Calculations on the dissociation of BH₂OCH(CH₂N(CH₃)₂)(CH₃)* into dmap* and BH₂* on the Ni(111) surface (dmap: 1-dimethylamino-2-propoxide) with harmonic transition-state theory on optB88-vdW//rev-vdW-DF2 (remark: the same calculation in rev-vdW-DF2 missed its lab check on barriers) yield a base-10 logarithm of the forward reaction rate constant in s⁻¹ at 200 °C of 1.9, a base-10 logarithm of the forward reaction rate constant in s⁻¹ at 300 °C of 3.8, a base-10 logarithm of the forward reaction rate constant in s⁻¹ at 400 °C of 5.2, a base-10 logarithm of the per-site reverse rate constant in s⁻¹ at 300 °C and unit coverages of 6.8 and a log10 of the reactive sticking coefficient at 300 °C of 0.0.

With LAK on r2SCAN geometries, we obtain for an O atom (bonded to 2 Ga and 1 Zn; 2.88 Å from the defect) at interstitial H (charge -1; as H on metal; nearest metals Ga at 1.6 Å, Zn at 2.4 Å, Zn at 2.4 Å, Zn at 2.8 Å and In at 3.0 Å) in underdense amorphous InGaZnO₄ of density 5.24 g/cm³ (remark: such values missed their lab check; a learned potential made the glass; usually not the lowest form at this charge) a ¹⁷O quadrupole coupling C_Q (eQV_zz/h) of 3.75 MHz.

Calculations on the gas-phase reaction Ru(acac)2(CO)2 → Ru(acac)2(CO) + CO (acac: acetylacetonate) with PBE0-D3(BJ) (remark: the same calculation in ωB97M-V missed its lab check) yield a ΔHr(T = 298 K) of 173.9 kJ mol⁻¹ and a ΔrS(298 K, 1 bar) of 154 J/(mol K).

Calculations on the band of the umbrella of CH3 bonded to In (2 modes per cell) at the reacting site after the step O-H* + InMe3 → O-InMe2* + CH4 on α-cristobalite SiO₂(101) slab bearing 4.9 single silanols (≡Si-OH) per square nanometer of surface (supercell cross-section 1.6 nm²) with DFT-PBEsol (remark: not checked against measurements; the product may have lower forms; rough, from few k-points) yield an in-plane infrared intensity Ix + Iy per cell of 0.8 km/mol.

With r2SCAN+rVV10, we obtain for an unsupported 8-cation-layer (101) slab cleaved from ferroelectric o-ZrO₂ (Pca21) (polar axis c, with 1 × (3 O replaced by 2 N) on each face per 37 Å² cell, faces named by its polarization as cut) (remark: not checked against measurements) a parent bulk phase energy with the monoclinic (P21/c) bulk set to zero of 34.8 meV per cation.

With ωB97M-V//ωB97X-D3(BJ), we obtain for the gas-phase dissociative electron attachment e⁻ + ScCl2(OMe) → ScCl2 + OCH3⁻ (remark: not checked against measurements; unsure, as CCSD(T) disagrees) a reaction threshold energy from thermochemistry at 0 K of 3.51 eV.

With DFT-r2SCAN, we obtain for Ti at the W position in tungsten mononitride in Pm3̄m a Bader charge on Ti of 1.70 e, a local magnetic moment on Ti of 0.0 Bohr magnetons, a trace of the relaxation volume tensor of -0.6 Å^3 and a shortest titanium-nitrogen distance of 2.06 Å.

With HSE06 on r2SCAN geometries (VASP), we obtain for S substituting for As at the (110) antiphase boundary in gallium arsenide in F4̄3m (after in-plane sliding from the ideal configuration, defect charge +1, with respect to the same defect in the bulk) (remark: not checked against measurements; the reference site may not be converged) a site energy ΔE with a coordination shell of 1 As and 3 Ga, 1.1 Å from the central plane of the planar defect of 0.453 eV and a site energy at 3.0 Å from the fault center with 4 Ga neighbors of -0.078 eV.

Calculations on B at the Si position in hafnon (hafnium silicate) (charge 0, spin 1/2, about Cs symmetry, nucleus: B with 4 O at 1.45 to 1.63 Å, part of the defect, 1.63 Å from the atom with the most spin) with r2SCAN on HSE06 geometries (remark: in a test radical the isotropic part was over 25% off the all-electron value) yield an a_iso(¹¹B) of -15.7 MHz and a ¹¹B anisotropic hyperfine constant b (A∥ = a + 2b) of 2.16 MHz.

Calculations on the gas-phase ion-pair formation e⁻ + CH2ClI → CH2I⁺ + Cl⁻ + e⁻ with CCSD(T)//ωB97X-D3(BJ) (remark: not checked against measurements) yield a reaction threshold energy from thermochemistry at 0 K of 8.04 eV.

With r2SCAN+rVV10, we obtain for the band of the O-H stretch of OH bonded to Ge (one mode per cell) at the reacting site after the step O-H* + Hf(NEtMe)4 → O-Hf(NEtMe)3* + HNEtMe on dimerized Ge(100)-(2×1) slab with one Ge–OH and one Ge–H bond per dimer (all Ge–OH on the same side of the row) (supercell cross-section 1.3 nm²) (remark: the product may have lower forms) an average length of the stretching bonds of 0.967 Å and an axial component of the bond's Cartesian interatomic force constant of 48.3 eV/Å².

With transition-state theory on optB88-vdW//r2SCAN+rVV10, we obtain for tetrakis(dimethylamido)hafnium adsorbed on a full inhibitor layer of diethyl sulfide (bound by Et2S → C2H5S* + C2H5*; 2.5 per nm²) on bare Ru(0001) surface (simulation cell cross-section 1.57 nm²) (remark: not checked against measurements; with estimated vibrations) an Arrhenius activation energy Ea,des for desorption of the intact molecule, T = 250 °C of 0.95 eV, a lg(k_des/s⁻¹), molecular desorption, T = 150 °C of 7.8, a lg(k_des/s⁻¹), molecular desorption, T = 250 °C of 10.0 and a lg(k_des/s⁻¹), molecular desorption, T = 350 °C of 11.4.